compound, symmetry, system, functional, result
BaGa4O7, C2/c, temperature: 300, DFT (r2SCAN), "LTC in the direction of easiest heat flow at room temperature from the phonon Boltzmann equation at the r2SCAN level 6.26 W m⁻¹ K⁻¹; isotopically pure average lattice thermal conductivity at room temperature (r2SCAN, BTE) 4.69 W m⁻¹ K⁻¹; four-phonon contribution to the total scattering rate of heat-carrying phonons at room temperature (BTE, r2SCAN) 11.0 %; cutoff MFP giving half of the total lattice thermal conductivity at room temperature by the BTE with the r2SCAN meta-GGA 53.8 nm; phononic thermal conductivity κph parallel to the crystallographic a axis at room temperature from the BTE at the r2SCAN level 3.91 W m⁻¹ K⁻¹; b-axis κl at room temperature obtained by solving the BTE with the r²SCAN functional 3.87 W m⁻¹ K⁻¹"
Na4PbSi2Se6, "C2, No. 5", -, DFT (r2SCAN), ε_elec from r2SCAN 5.54
Zn4Te3Se, "P-43m, No. 215", -, Boltzmann equation in r2SCAN+rVV10, "relative coherence contribution to the lattice thermal conductivity at room temperature (BTE, r2SCAN) 1.57 %; ratio of maximum to minimum directional lattice thermal conductivity at room temperature from the Boltzmann transport equation with the r2SCAN functional 1.00; worst-direction phonon thermal conductivity kph at room temperature (Boltzmann transport, r2SCAN) 13.50 W m⁻¹ K⁻¹; average phonon linewidth-to-frequency ratio at room temperature from the Boltzmann transport equation with r2SCAN 1.01 %; mean phonon thermal conductivity κph at room temperature calculated using r2SCAN with van der Waals corrections 13.5 W m⁻¹ K⁻¹"
Zn2Si2BiAs3, "C2, No. 5", -, "strained cells' levels (r2SCAN, without spin-orbit coupling)", electron deformation potential 5.7 eV
BeCN2, "I-4m2, No. 119", -, "r2SCAN, static, by perturbation theory", static SHG d_max (parallel polarizations) 1.01 pm/V; powder-averaged static SHG coefficient 0.74 pm/V
Rb2PdTe2, "Immm, No. 71", -, DFT (r2SCAN), magnetic moment per atom 0.0 μ_B/atom
Sc3Ni2Si3, "Cmcm, No. 63", -, r2SCAN with the coupling to phonons, "electronic heat capacity coefficient calculated with r2SCAN, after any correction for spin-orbit interaction 6.76 mJ/(mol K²)"
anti-ThCr2Si2-type La2BiO2, -, -, DFT-PBEsol, V/N 23 Å3/atom